First-principles data

Compound	Space group	Method	Remark	Result
Ag4Cu3	I4/mmm	r2SCAN	metallic, and in good metals electrons carry most of the heat	K/G 3.64; longitudinal speed of sound 4.06 km s⁻¹; transverse sound velocity 1.82 km s⁻¹; Debye velocity 2.05 km s⁻¹; T_Debye 249 K; glass limit of κ_lat 0.71 W/(m K)
Ni2GeP	Pbcm	r2SCAN	-	ε_2^inter(0.5 eV) 72; ε_2^inter(0.75 eV) 33; ε_2^inter(1 eV) 24; ε_2^inter(1.25 eV) 21; ε_2^inter(1.5 eV) 19; ε_2^inter(2 eV) 16
ordered Rb1.5K0.5O	C2/m	r²SCAN with spin–orbit coupling	-	valence-band spin-splitting energy 0.00 meV; valence-band spin-splitting coefficient α 0.00 eV Å; spin splitting Δ_CB 0.00 meV; conduction band spin splitting parameter α_c 0.00 eV Å
RhGdSi	Pnma	r2SCAN	metallic, and in good metals electrons carry most of the heat	K/G 2.24; longitudinal speed of sound 4.70 km s⁻¹; transverse sound velocity 2.49 km s⁻¹; Debye velocity 2.78 km s⁻¹; T_Debye 314 K; glass limit of κ_lat 0.78 W/(m K)
Au4Ca2Sr	Immm	r2SCAN	metallic, and in good metals electrons carry most of the heat	K/G 2.63; longitudinal speed of sound 3.06 km s⁻¹; transverse sound velocity 1.54 km s⁻¹; Debye velocity 1.73 km s⁻¹; T_Debye 174 K; glass limit of κ_lat 0.39 W/(m K)
double perovskite NiSr2TeO6	C2/m	r²SCAN+U	-	closest Te–O contact distance 1.92 Å; closest Ni–O contact distance 2.07 Å; closest Sr–O contact distance 2.52 Å
Pt2IrRh3	P4/mmm	HSE06	-	theoretical band-gap energy 0.00 eV
Al3Zn2Hf3	Cmcm	r2SCAN	-	D(E_F) 0.36 per eV per atom
Cu4GeP10	R3m	r²SCAN shifted to the HSE06 gap	-	theoretical absorption onset energy minus bandgap 1.07 eV; E_onset (direct absorption, α = 10/μm) 2.14 eV; linear absorption coefficient (direct transitions, 589 nm) 7.7 per μm; ideal solar cell efficiency for a 0.5 μm thick absorber with direct absorption only 7.8 %
InSbSe	Cm	r²SCAN+rVV10	-	K/G 1.87; longitudinal speed of sound 2.66 km s⁻¹; transverse sound velocity 1.49 km s⁻¹; Debye velocity 1.65 km s⁻¹; T_Debye 153 K; glass limit of κ_lat 0.30 W/(m K)
YGdO2	R-3m	r2SCAN	-	compression modulus 111 GPa
MAB phase manganese aluminum boride	-	r2SCAN	-	D(E_F) 0.36 per eV per atom